Simulation summary

| compound | symmetry | theory | result | experimental value |
|---|---|---|---|---|
| orthorhombic Ca3La2Ge5 | Cmcm, no. 63 | r2SCAN meta-GGA | mean atomic volume 26 Å3/atom | - |
| (0001) rhombohedral Os3Ir7Al11 surface | R3m, no. 160 | r2SCAN meta-GGA | CO adsorption energy (r2SCAN) -2.48 eV | - |
| monoclinic PbCu12Zn6Ge5S24 | C2, no. 5 | r2SCANh | theoretical energy gap 1.0 eV | - |
| trigonal Sc2Hf2Hg2InB8 | P3m1, no. 156 | r2SCAN meta-GGA | mean atomic volume 13 Å3/atom | - |
| Sr24MoSi7O8 | Pm | r2SCAN+rVV10 | shear modulus G 35 GPa; E 85 GPa | - |
| triclinic BiO(NO3) | P-1, no. 2 | optB86b-vdW | volumetric mass density 5.71 g cm⁻³ | BiO(NO3) (phase not stated): density = 4.93 g/cm³ (298 K) |
| orthorhombic LaYAl2O6 | Pmn21, no. 31 | HSE06 hybrid DFT | mean atomic volume 11 Å3/atom | - |
| hexagonal La3VO7 | P63, no. 173 | r2SCAN meta-GGA | shear modulus G 42 GPa; E 112 GPa | - |